compound; symmetry; system; method; remark; result
W(CH3C(CH2)(CH3)N)((CH3)3CN)(N(CH3)2)2 adsorbed on Si-terminated tetragonal WSi2(112); -; -; rev-vdW-DF2; -; maximum C-N bond length within the adsorbate 1.50 Å
(001) silicon with a SiO2 overlayer; -; Si dangling bond (backed by three Si, a model of the Pb1 centre) with added O near the interface, z = 0.7 Å into Si, with z = 0 at interface 2; HSE06; "one site in one model; one charge is only metastable; a lower structure may be missing; the passivant also bonds to other atoms; the defect moves or rebonds away from this site; a nearby site is lower; this method missed its lab check"; thermodynamic transition level ε(0/-1) relative to the Si valence band maximum 1.24 eV
As2Se3; C2/m; nitrogen incorporated on the selenium sublattice (N_{Se}), Wyckoff position 4i, 3-fold coordinated by As at 2.59 Å on average, chemical potentials chosen to minimize the formation energy, μ_N = -1.03 eV and μ_Se = -0.2 eV referenced to the elements; r2SCAN+rVV10 with HSE06 band edges + a hydrogenic model with r2SCAN's band mass; not checked against measurements; defect formation energy at the valence band maximum (q = 0) 3.18 eV
Mo; Im-3m; free-standing 1.69 nm diameter [100] nanowire, 45 atoms/cell, 300 K, I ∥ wire axis; PBEsol on rescaled r2SCAN geometries; not checked against measurements; "ballistic electrical conductance for a chemical potential shift of -0.2 eV 28.5 G₀; ballistic electrical conductance for a chemical potential shift of -0.1 eV 31.5 G₀; ballistic electrical conductance for a chemical potential shift of +0.1 eV 32.6 G₀; ballistic electrical conductance for a chemical potential shift of +0.2 eV 31.8 G₀"
wurtzite AlN with Gd on 8.33% of the cation sites; -; (0001) film at +1% biaxial strain, one quasi-random Al44Gd4N48 cell, single domain; r2SCAN+rVV10; not checked against measurements; "elastic constant C11 340 GPa; elastic constant C12 127 GPa; elastic constant C13 112 GPa; elastic constant C33 312 GPa; elastic constant C44 111 GPa"
gaseous Nb(NtBu)H; -; name: (tert-butylimido)hydridoniobium; B2GP-PLYP-D3(BJ)//ωB97X-D3(BJ); "not checked against measurements; a ground state's spin is unsure"; "adiabatic electron affinity EA_ad 0.64 eV; vertical detachment energy of the anion 1.00 eV"
isolated neutral Co–Ni atom pair; -; lowest electronic state found, relative to the separated-atom limit; scalar-relativistic PBE0; not checked against measurements; "pair interaction energy at an interatomic distance of 1.2 Å 24.60 eV; pair interaction energy at an interatomic distance of 1.3 Å 14.60 eV; pair interaction energy at an interatomic distance of 1.4 Å 8.220 eV; pair interaction energy at an interatomic distance of 1.5 Å 4.394 eV; pair interaction energy at an interatomic distance of 1.6 Å 2.136 eV; pair interaction energy at an interatomic distance of 1.8 Å -0.261 eV"
polar orthorhombic (Pca2_1) HfO2, Y on 12.5% of cation sites, Si on 6.25% of cation sites, compensating O vacancies on 3.12% of O sites; -; unstressed, disorder represented by a single Hf26Y4Si2O62 quasirandom cell; r2SCAN+rVV10; the polar phase is strongly distorted; "⟨Z*⟩ of Y 3.96 e; ⟨Z*⟩ of Hf 5.12 e; ⟨Z*⟩ of Si 3.68 e; ⟨Z*⟩ of O -2.52 e"